Calculations on YGa5N6 [P2/m] with GGA-PBEsol yield a ρ_calc of 7.018 g/cm³, a nearest-neighbor distance averaged over all atoms of 2.093 Å, a lattice constant a of 5.305 Å, a b lattice parameter of 3.098 Å, a cell length c of 7.508 Å and a cell angle beta (conventional cell) of 90.47 deg.
Calculations on zirconium monogermanide [Cmcm] with GGA-PBEsol yield an electronic density of states near the Fermi level (within about 0.4 eV) of 0.413 states/eV per atom.
Calculations on Mg5CuO6 [C2/m] with SevenNet-0 (machine-learned potential) yield a bulk elastic modulus of 154 GPa.
Calculations on Au7In3Sn2Bi3 [P3m1] (-1.5% biaxial strain in the (0001) plane) with GGA-PBE (remark: doubtful) yield a longest Au–neighbour distance in the first coordination sphere of 3.433 Å.
Calculations on ScCuCo2S4 [P4/mmm] with GGA-PBE yield a net magnetic moment μ of 0.15 Bohr magnetons per atom.
With PW91, we obtain for CaF2 [Fm-3m] (-0.5% biaxial strain in the (001) plane) a me* of 0.55 mₑ.
Calculations on TaNb3P4 [Pm] (+1% uniaxial strain along [001]) with PET-OMAD-S (machine-learned potential) yield an energy relative to the unstrained structure of 0.818 meV atom⁻¹ and a uniaxial tensile stress (negative in compression) of 1.693 GPa.
With PBE+D3(BJ), we obtain for NbPt3S6Se2 [P2/m] (under 4 GPa) a longest Pt–neighbour distance in the first coordination sphere of 2.535 Å and a volume change of -6.771 %.
With PBE0, we obtain for MgZnSc4O8 [F-43m] (+1.2% uniaxial strain along [001]) a calculated bandgap energy of 6.09 eV.
With GGA-PBEsol, we obtain for CaMn2Se4 [Fd-3m] a net magnetic moment μ of 1.14 Bohr magnetons per atom.
With GGA-PBE, we obtain for Sc2TaBiN4 [P-6m2] ([1-100] axis strained uniaxially by -3%) a mean lateral strain ε_lat of 0.784 %.
Calculations on Zr3TiO8 [C222] (under biaxial strain of -2.25% in the (100) plane) with GGA-PBEsol yield an energy relative to the unstrained structure of 8.003 meV atom⁻¹ and a mean in-plane stress (negative in compression) of -4.091 GPa.